According to r²SCAN+rVV10, alpha-NiMoO4 has a magnetization M of 0.33 μB per atom.
At the PBEsol level, Fe3Pd3Mn2 (Pmmm) (+1.6% biaxial (001) strain at constant perpendicular cell length) (remark: not the ground state) shows a magnetization M of 2.11 μB per atom.
According to PBEsol, Fe14CoNi (I4/mmm) (ε_biax = -1% in the (001) plane) has a magnetization M of 2.19 μB per atom.
At the MS0 level, Fe2As2N3Br3 (P1) (lattice parameters set to Fe2P2N3Br3 values) shows a magnetization M of 0.00 μB per atom.
At the r²SCAN level, Zr4MnPdP2 (Pm) shows a magnetization M of 0.25 μB per atom.
At the r²SCAN level, ordered Cd2Mn3Te0.5S1.5Se3 (Pm) (collinear AFM, moments changing sign from one (010) plane to the next) shows a magnetization M of 0.00 μB per atom.
According to rev-vdW-DF2, Ce2GeCl2 (P-3m1) has a magnetization M of 0.37 μB per atom.
According to r²SCAN, NbMnAl (P63/mmc) has a magnetization M of 0.89 μB per atom.
At the HSE06 level, InFeI3 (C2/m) shows a magnetization M of 0.80 μB per atom.
According to HISS, Fe4CoNi15 (P4/mmm) (-1% axial strain in the [110] direction) has a magnetization M of 1.38 μB per atom.
At the HSE12s level, MgLa2CrO6 (R-3) shows a magnetization M of 0.20 μB per atom.
According to rMS-RPBEl, CaMnAlIn2 (P4/mmm) (lattice parameters set to BaMnAlIn2 values) (remark: doubtful) has a magnetization M of 0.39 μB per atom.